First-principles data

r²SCAN ΔSCF on r²SCAN+rVV10 geometries run on amorphous SiO2 with 4.1 OH groups/nm², C atom (in C6H14NSi; bonded to 2 H and 2 C; one of 2 alike) of the adsorbed product of the step O-H* + SiMe3(NC4H8) → O-SiMe2(NC4H8)* + CH4, coverage 0.69 per nm² (remark: not checked against measurements; one small patch, and a learned potential made the glass; the surface is metastable, as it has a lower form; the product may have lower forms) finished: core-level C 1s binding-energy shift (relative to C bonded to 2 H and 2 C in gaseous SiMe3(NC4H8)) = -0.11 eV, initial-state part of the C 1s shift (relative to C bonded to 2 H and 2 C in gaseous SiMe3(NC4H8)) = 0.58 eV, final-state (screening) part of the C 1s shift (relative to C bonded to 2 H and 2 C in gaseous SiMe3(NC4H8)) = -0.69 eV